First-principles data

α-cristobalite SiO2(101) with 4.9 single silanols per nm², reaction O-Ni(acac)* + NH3 → O-Ni(NH2)* + Hacac (co-reactant's ligand exchange; following O-H* + Ni(acac)2 → O-Ni(acac)* + Hacac; the grafted Ni is bonded to one O and one OH of the surface), 1.63 nm² cell | rev-vdW-DF2//r2SCAN+rVV10 (remark: not checked against measurements) | energy of adsorption before reaction, with negative values for bound states: -1.61 eV | overall reaction energy at the best site found, separated reactants to separated products: 1.06 eV